Computed values

With LDA (VWN), we obtain for GdPtPO [P4/nmm] a calculated band gap of 0.0 eV.
Calculations on Au5 Ni4 [C2/m] with GGA-PBEsol yield a calculated band gap of 0.0 eV.
With HSE06+D3, we obtain for C10H4N4S4 [P21/c] (pressurized to 2 GPa) a longest distance from C to its first shell of neighbours of 1.436 Å and a change in volume of -12.10 %.
Calculations on Cs3Tl2GaO6 [C2/m] (-0.75% biaxial strain in the (010) plane) with HSE yield a mean electron mass of 0.30 m_e.